Calculated properties

cubic Ge in Fd-3m, compressed along the [110] axis, cell otherwise free to relax by DFT-r2SCAN => length of the most stretched Ge–Ge bond at 0% compressive strain 2.460 Å, length of the most stretched Ge–Ge bond at 0.8% compressive strain 2.459 Å, length of the most stretched Ge–Ge bond at 2% compressive strain 2.458 Å, length of the most stretched Ge–Ge bond at 4% compressive strain 2.455 Å, length of the most stretched Ge–Ge bond at 6% compressive strain 2.452 Å, length of the most stretched Ge–Ge bond at 8% compressive strain 2.451 Å